Simulation summary

| Compound | Space group | Functional | Result |
|---|---|---|---|
| Ca4InGa | C2/c, no. 15 | DFT (r2SCAN) | average Bader volume of Ca 18.7 Å^3; average Bader volume of In 72.6 Å^3; average Bader volume of Ga 43.1 Å^3 |
| Sc3ZrSn2C2 | P3m1, no. 156 | DFT (r2SCAN) | average Bader volume of Sc 10.9 Å^3; average Bader volume of Zr 14.1 Å^3; average Bader volume of Sn 31.9 Å^3; average Bader volume of C 17.4 Å^3 |
| PtSn | Pnma, no. 62 | DFT (r2SCAN) | average Bader volume of Pt 21.6 Å^3; average Bader volume of Sn 17.5 Å^3 |
| Li3Ce3HfS8 | R-3m, no. 166 | DFT (r2SCAN) | average Bader volume of Li 4.0 Å^3; average Bader volume of Ce 20.3 Å^3; average Bader volume of Hf 12.3 Å^3; average Bader volume of S 32.3 Å^3 |